Calculated properties

[DFT-r2SCAN] La13Gd3O24 [#1]: conduction-band effective mass at 6° from [111] = 0.72 m_e, electron effective mass perpendicular to that direction = 0.75 m_e
[DFT-r2SCAN] Mg2Pd2Si3 [#12]: ε1 at 633 nm = -0.03, absorptive part ε2 of the complex permittivity for 633 nm light = 19